DFT results

Calculations on Na migration by the interstitial mechanism in GaN (wurtzite, charge +1) with DFT (r2SCAN) (remark: this method missed its lab check) yield an E_mig for diffusion along [0 0 1] of 2.48 eV. Calculations on Hf migration by the vacancy mechanism in SnO2 [P42/mnm] (rutile, on Sn's site, paired with a vacancy of Sn, charge -4) with hybrid DFT (HSE06) (remark: r2SCAN's barrier changed by -0.36 eV from the smaller supercell to the larger, so it may not be converged in the cell's size) yield a migration barrier height along [0 0 1] of 3.46 eV and a maximum saddle-point energy of jumps in which the solute moves of 2.73 eV. Calculations on interstitial Ni (Ni_i) diffusion in θ-aluminium oxide (net charge 0) with RPA+ on HSE06's orbitals (remark: this method missed its lab check) yield an E_mig for diffusion along [0 1 0] of 0.43 eV. With DFT (r2SCAN), we obtain for interstitial As (As_i) diffusion in zinc-blende boron nitride (singly negative) (remark: this method missed its lab check) a ΔE_m for three-dimensional migration of 6.71 eV.